r2SCAN+D3(BJ)-ATM predicts that a neutral Al antisite on the P site (site 3 of 8) in ordered Ga$_{0.125}$Al$_{0.875}$P (P3m1) (48-atom cell, μ$_i$ = μ$_i$(pure element)) has a formation energy of 4.85 eV.

GGA-PBEsol predicts that neutral O in an interstitial position in In$_2$Al$_5$AsSb$_6$ (Imm2) (28-atom cell, μ$_i$ = μ$_i$(pure element)) has a formation energy of -1.97 eV.

LDA predicts that neutral Cu in an interstitial position in Cs$_2$SrMgBi$_2$ (P$\bar{4}$m2) (24-atom cell, μ$_i$ = μ$_i$(pure element)) (remark: doubtful: it includes the strain energy of another functional's geometry) has a formation energy of 1.43 eV.

BLYP predicts that a neutral missing S atom (site 4 of 4) in Bi$_5$S$_7$ (C2/m) (36-atom supercell, Bi-rich conditions) (remark: doubtful: it includes the strain energy of another functional's geometry) has a formation energy of 0.39 eV.

GGA-PBEsol gives a neutral Y antisite on the Pt site (12-fold site) in YPt$_3$P (I4mm) (25-atom cell, μ$_i$ = μ$_i$(pure element)) a formation energy of 0.18 eV.

HSE predicts that a neutral missing Mg atom (11-fold site) in CaMg$_6$In$_4$ (P$\bar{6}$m2) (33-atom cell, μ$_i$ = μ$_i$(pure element)) (remark: doubtful: it includes the strain energy of another functional's geometry) has a formation energy of 0.79 eV.

GGA-PBEsol predicts that a neutral Hf vacancy (site 3 of 3) in Hf6NbC7 (R-3m) (42-atom cell, from the pure elements) has a formation energy of 9.86 eV.

r²SCAN predicts that a neutral missing Cu atom (4-fold site) in La$_3$Cu$_4$P$_4$ (Immm) (33-atom cell, μ$_i$ = μ$_i$(pure element)) has a formation energy of -0.03 eV.

HSE gives a neutral In antisite on the As site (next to 4 In) in ordered In$_{0.8}$Al$_{0.2}$As$_{0.8}$Sb$_{0.2}$ (I$\bar{4}$m2) (30-atom cell, μ$_i$ = μ$_i$(pure element)) (remark: doubtful: it includes the strain energy of another functional's geometry) a formation energy of 2.68 eV.

r2SCAN+SOC gives a neutral missing Hf atom (site 4 of 5) in Hf$_{12}$Al$_3$Sn (P4/mmm) (32-atom cell, μ$_i$ = μ$_i$(pure element)) (remark: doubtful: it includes the strain energy of another functional's geometry) a formation energy of 2.45 eV.

HSE predicts that a neutral missing S atom (site 2 of 2) in ordered Ba$_{0.5}$Sr$_{0.5}$CuSF (P4mm) (32-atom cell, μ$_i$ = μ$_i$(pure element)) (remark: doubtful: it includes the strain energy of another functional's geometry) has a formation energy of 3.39 eV.

WC predicts that a neutral Au-on-Fe antisite in Sc2FeAu (P4/mmm) (32-atom cell, from the pure elements) (remark: doubtful: it includes the strain energy of another functional's geometry) has a formation energy of -1.18 eV.

r²SCAN gives a neutral missing Sc atom (14-fold site) in MgSc$_4$RuGa$_2$ (R$\bar{3}$m) (32-atom cell, μ$_i$ = μ$_i$(pure element)) a formation energy of 2.65 eV.

HSE predicts that a neutral Cu interstitial in MgZn7SSe7 (Cm) (32-atom cell, from the pure elements) (remark: doubtful: it includes the strain energy of another functional's geometry) has a formation energy of 2.99 eV.

r²SCAN gives a neutral Sc interstitial in Sc2Ni5Cu5 (Pmmm) (24-atom cell, from the pure elements) a formation energy of 0.87 eV.

SevenNet-l3i5+D3(BJ) (machine-learned potential) predicts that a neutral missing In atom (next to 1 Ga, 1 S and 2 Se) in ordered In$_{0.75}$Ga$_{0.25}$Se$_{0.5}$S$_{0.5}$ (Cm) (24-atom cell, μ$_i$ = μ$_i$(pure element)) has a formation energy of 2.16 eV.

r²SCAN gives a neutral missing vanadium atom (site 1 of 2) in ordered Ta$_{0.5}$Nb$_{2.5}$VC$_2$ (Pm) (24-atom cell, μ$_i$ = μ$_i$(pure element)) a formation energy of 4.50 eV.

HSE gives a neutral missing H atom (site 1 of 2) in Cs$_5$H$_4$Br (C2/m) (30-atom cell, μ$_i$ = μ$_i$(pure element)) (remark: doubtful: it includes the strain energy of another functional's geometry) a formation energy of 0.79 eV.

GGA-PBEsol gives a neutral In antisite on the Ga site in ordered In$_{0.5}$Ga$_{0.25}$Al$_{0.25}$Sb (P$\bar{4}$m2) (32-atom cell, μ$_i$ = μ$_i$(pure element)) a formation energy of 0.06 eV.

HSE gives a neutral Ga antisite on the Cu site (8-fold site) in YCu$_4$Ga (Cmmm) (36-atom cell, μ$_i$ = μ$_i$(pure element)) (remark: doubtful: it includes the strain energy of another functional's geometry) a formation energy of -0.52 eV.

r²SCAN gives a neutral missing Au atom (4-fold site) in Ba$_2$Au$_3$Ga$_4$Ge (P$\bar{4}$m2) (30-atom cell, μ$_i$ = μ$_i$(pure element)) a formation energy of 0.81 eV.

r²SCAN predicts that a neutral Al vacancy (site 1 of 3) in InGa3Al4As8 (C2) (32-atom cell, from the pure elements) has a formation energy of 4.09 eV.

GGA-PBEsol predicts that a neutral Sb interstitial in In$_6$AlSb$_7$ (R3) (42-atom cell, μ$_i$ = μ$_i$(pure element)) has a formation energy of 2.23 eV.

r²SCAN predicts that a neutral Te antisite on the Ge site (site 5 of 6) in SnGe$_6$STe$_6$ (Cm) (42-atom cell, μ$_i$ = μ$_i$(pure element)) has a formation energy of 1.17 eV.

HSE06+D3(BJ) gives a neutral S interstitial in Sn5S6Se4 (P-3m1) (45-atom cell, from the pure elements) (remark: doubtful: it includes the strain energy of another functional's geometry) a formation energy of 0.71 eV.

WC gives a neutral missing Zn atom (site 2 of 2) in ordered Mg$_{0.125}$Cd$_{0.125}$Zn$_{0.75}$O (P3m1) (32-atom cell, μ$_i$ = μ$_i$(pure element)) (remark: doubtful: it includes the strain energy of another functional's geometry) a formation energy of 6.09 eV.

GGA-PBEsol gives a neutral missing H atom in HNiOF (R3m) (28-atom cell, μ$_i$ = μ$_i$(pure element)) a formation energy of 1.99 eV.

GGA-PBEsol predicts that a neutral V-on-P antisite in VP2O7 (P1) (40-atom cell, from the pure elements) (remark: doubtful: it relaxed to a cell whose proportions differ from the given one's by over 8%) has a formation energy of -0.45 eV.

HSE predicts that a neutral missing Sb atom in ordered GaP$_{0.25}$As$_{0.5}$Sb$_{0.25}$ (P$\bar{4}$m2) (32-atom cell, μ$_i$ = μ$_i$(pure element)) (remark: doubtful: it includes the strain energy of another functional's geometry) has a formation energy of 3.09 eV.

r²SCAN predicts that a neutral In-on-Al antisite in CuInAl4O8 (F-43m) (56-atom cell, from the pure elements) has a formation energy of 4.25 eV.

r2SCAN+rVV10 gives a neutral O vacancy (site 1 of 3) in KCr3O8 (P-1) (36-atom cell, from the pure elements) a formation energy of 4.21 eV.

GGA-PBEsol predicts that a neutral missing Ti atom (site 1 of 3) in ordered Hf$_{0.5}$Ti$_{1.5}$AlC (P3m1) (32-atom cell, μ$_i$ = μ$_i$(pure element)) has a formation energy of 6.10 eV.